Computed values

1. Y2Pt2Bi (P4/mbm), (100) facet, 11.8-Å-thick slab: r²SCAN E_vac − E_F 3.40 eV
2. TaAlSi (P3212), (0001) surface, 11.2 Å film: r²SCAN E_vac − E_F 3.95 eV
3. MgCuZn2Se4 (I-42m), (100) facet, 5.6-Å-thick slab: r2SCAN+D3(BJ) E_vac − E_F 4.02 eV
4. Hf2TaNi (P4/mmm), (110) facet, 13.2-Å-thick slab: r²SCAN E_vac − E_F 4.16 eV
5. PtPd6Ag2 (C2/m), (100) facet, 16.6-Å-thick slab: r²SCAN E_vac − E_F 4.70 eV
6. Rh5CuAl6 (Immm), (001) facet, 19.1-Å-thick slab: HSE06 E_vac − E_F 4.77 eV
7. Pt6AuCu5 (Immm), (010) surface, 10.9 Å film: r2SCAN+SOC E_vac − E_F 5.32 eV
8. ordered Hf0.2Ti0.8N (I4/mmm), (110) facet, 8.6-Å-thick slab: HSE06 E_vac − E_F 2.30 eV
9. Sc2InS (R-3m), (11-20) facet, 7.1-Å-thick slab: r2SCAN+D3(BJ) E_vac − E_F 3.15 eV
10. La3Bi2Se (P-3m1), (10-10) surface, 3.9 Å film: HSE03 (remark: doubtful) E_vac − E_F 2.90 eV
11. Ti2NbIn (Fm-3m), (110) facet, 4.6-Å-thick slab: HSE06 E_vac − E_F 4.24 eV
12. Au4Sn2Bi3 (C2/m), (001) surface, 8.1 Å film: HSE06 E_vac − E_F 4.31 eV